Calculated properties

Task: estimate the r²SCAN result for cubic NbWTc2 (Fm-3m, no. 225).
Answer: shear modulus G 127 GPa and Young's modulus 333 GPa

Task: estimate the G0W0@r2SCAN result for cubic LiHf2S4 (Fd-3m, no. 227).
Answer: G0W0 band narrowing at the Fermi level (r2SCAN starting point) 2 %, G0W0 occupied bandwidth (r2SCAN starting point) 0.81 eV and quasiparticle renormalization factor Z at EF from G₀W₀ on top of r²SCAN 0.63

Q: What does r²SCAN give for Li5Si2B12 (C2)?
A: The incompressibility is 105 GPa.

Task: estimate the r²SCAN result for monoclinic Pd3SnO8 (P21/m, no. 11).
Answer: formation energy per atom -0.77 eV atom⁻¹

Task: estimate the r2SCAN+rVV10, with independent particles result for triclinic Ga8Bi3Sb5 (P1, no. 1).
Answer: extinction coefficient κ of the film at a wavelength of 365 nm 2.48 and film RI at 365 nm 4.05

Q: What does r2SCAN+rVV10 give for monoclinic Si3B4O12 (C2, no. 5)?
A: The formation energy per atom is -2.77 eV atom⁻¹.

Task: estimate the AMSET without the carriers' screening of phonons (r2SCAN's bands fitted to HSE06's, with spin-orbit coupling) result for rhombohedral SrZrN2 (R-3m, no. 166) (temperature: 300, bands: hse06, carriers: electrons, doping: 19).
Answer: Seebeck coefficient calculated with AMSET at 300 K and an electron concentration of 10¹⁹ cm⁻³ -202 μV K⁻¹, maximum n-type power factor at 300 K (AMSET) 13.5 μW/(cm K²), n-type PF_max at 300 K (AMSET, best axis) 13.9 μW/(cm K²), ratio of the maximum n-type power factor along the best axis to the worst-axis power factor at the same carrier concentration (AMSET, 300 K) 1.0 and maximum figure of merit zT under electron doping at 300 K using an assumed lattice thermal conductivity 0.38

Q: What does r²SCAN give for rhombohedral Li2Y6N7 (R-3, no. 148)?
A: The formation energy per atom is -1.54 eV atom⁻¹.